Computed values

Q: What does optB86b-vdW give for VTi3Si4 in Pmmm, #47 (+1.5% biaxial strain in the (010) plane) (remark: doubtful: the average over energy may be far from the value at the Fermi level itself, and can even change the other way)?
A: The density of states within about 0.2 eV of the Fermi energy is 0.691 states/eV per atom.

Task: estimate the r2SCAN meta-GGA result for Co2Rh in P-3m1, #164.
Answer: density of states within about 0.2 eV of the Fermi energy 1.046 states/eV per atom, average band velocity magnitude at EF 3.668 10⁵ m/s, degree of spin polarisation around EF -68.32 % and maximum site-projected spin moment 2.031 μ_B